* Ga3Ag3Mg (R-3m), (10-11) face, slab thickness = 12.6 Å: HSE06 hybrid DFT (remark: doubtful) near-Fermi-level density of states (DOS, window half-width ≈ 0.2 eV) 0.234 states/eV per atom
* PtTa (Pmma), (001) face, slab thickness = 14.9 Å: r2SCAN meta-GGA near-Fermi-level density of states (DOS, window half-width ≈ 0.2 eV) 0.805 states/eV per atom
* Zn5ScMg4 (P4/mmm): DFT-LDA (remark: doubtful) near-Fermi-level density of states (DOS, window half-width ≈ 0.2 eV) 0.410 states/eV per atom
* PdRhBaSb2 (P4/nmm), (100) face, slab thickness = 4.7 Å: r2SCAN meta-GGA near-Fermi-level density of states (DOS, window half-width ≈ 0.2 eV) 0.515 states/eV per atom
* ZnPdBaSb2 (P4/nmm), (110) face, slab thickness = 7.1 Å: vdW-DF2 near-Fermi-level density of states (DOS, window half-width ≈ 0.2 eV) 0.472 states/eV per atom
* Al5AuRu4 (P4/mmm): r2SCAN+rVV10 near-Fermi-level density of states (DOS, window half-width ≈ 0.2 eV) 0.501 states/eV per atom
* Y6As5Bi (C2/m), (010) surface, 18.6 Å film: BEEF-vdW near-Fermi-level density of states (DOS, window half-width ≈ 0.2 eV) 0.175 states/eV per atom
* Cu2Au (I4_1/amd), (001) face, slab thickness = 23.0 Å: r2SCAN meta-GGA near-Fermi-level density of states (DOS, window half-width ≈ 0.2 eV) 0.288 states/eV per atom
* VNbCSn (P-6m2), (11-20) surface, 7.9 Å film: HSE06 hybrid DFT near-Fermi-level density of states (DOS, window half-width ≈ 0.2 eV) 0.471 states/eV per atom
* TiW2 (I4/mmm), (001) surface, 9.5 Å film: MVS near-Fermi-level density of states (DOS, window half-width ≈ 0.2 eV) 1.349 states/eV per atom
* NiPdCo4 (P-6m2), (11-20) face, slab thickness = 5.1 Å: HSE06 hybrid DFT near-Fermi-level density of states (DOS, window half-width ≈ 0.2 eV) 0.237 states/eV per atom, largest local spin magnetic moment μ_spin 2.232 μ_B
* Ir3ZrMg2 (Cmmm), (010) face, slab thickness = 6.7 Å: DFT-LDA (remark: doubtful) near-Fermi-level density of states (DOS, window half-width ≈ 0.2 eV) 0.752 states/eV per atom
* Y2NiAl4Si2 (I4/mmm), (001) surface, 9.5 Å film: r2SCAN meta-GGA near-Fermi-level density of states (DOS, window half-width ≈ 0.2 eV) 0.642 states/eV per atom
* MnAgSe2 (P-3m1), (10-10) face, slab thickness = 9.8 Å: optB88-vdW near-Fermi-level density of states (DOS, window half-width ≈ 0.2 eV) 0.349 states/eV per atom, electron spin polarization in an energy window around EF 99.90 %, largest local spin magnetic moment μ_spin 4.208 μ_B
* PdRh2La2 (Immm), (100) face, slab thickness = 4.6 Å: vdW-DF2 near-Fermi-level density of states (DOS, window half-width ≈ 0.2 eV) 0.609 states/eV per atom
* YRhAl4Ge2 (R-3m), (11-20) surface, 6.1 Å film: HSE06 hybrid DFT near-Fermi-level density of states (DOS, window half-width ≈ 0.2 eV) 0.298 states/eV per atom